Calculated properties

Task: estimate the r²SCAN result for the (001) facet of SrGeO$_{3}$ (P2$_{1}$/c) (outermost layer SrO, subsurface O).
Answer: calculated forbidden gap width at the crystal surface 4.10 eV

Q: What does r²SCAN give for the (210) facet of cubic perovskite SrZrO$_{3}$ (outermost layer a half layer of SrO, subsurface ZrO$_{2}$)?
A: The calculated forbidden gap width at the crystal surface is 3.66 eV.

Q: What does r²SCAN give for the (11$\bar{2}$0) facet of Ba$_{3}$CaRuO$_{6}$ (R$\bar{3}$c) (outermost layer 2 Ba, subsurface 2 O) (remark: The ionisation energy lies outside the usual range, so it may be wrong)?
A: The calculated forbidden gap width at the crystal surface is 0.42 eV.

Q: What does r2SCAN+rVV10 give for the (001) facet of TlSn$_{2}$Br$_{5}$ (I4/mcm) (outermost layer a half layer of Tl, subsurface 2 Br)?
A: The calculated forbidden gap width at the crystal surface is 2.51 eV.

Q: What does r2SCAN+rVV10 give for the (100) facet of Bi$_{2}$AsS$_{2}$ (C2/m) (outermost layer S, subsurface Bi and As)?
A: The calculated forbidden gap width at the crystal surface is 0.00 eV.

Task: estimate the r²SCAN result for the (01$\bar{1}$2) facet of PdZrF$_{6}$ (R$\bar{3}$) (outermost layer F, subsurface 2 F).
Answer: calculated forbidden gap width at the crystal surface 1.69 eV

Task: estimate the r2SCAN+rVV10 result for the (1$\bar{1}$0) facet of C$_{14}$H$_{18}$Cu$_{2}$N$_{2}$O$_{14}$ (P$\bar{1}$) (outermost layer O (out of CO), subsurface H (out of 3 H), a half layer of H, a half layer of O, a half layer of C, a half layer of O, a half layer of H, 2 H (out of 3 H), CO, C (out of CO) and C$_{2}$H$_{2}$).
Answer: calculated forbidden gap width at the crystal surface 1.19 eV

Q: What does r2SCAN+rVV10 give for the (001) surface of Ga2SbAs (I-42d) (ending in half a plane of Ga over SbAs)?
A: The calculated forbidden gap width at the crystal surface is 0.70 eV.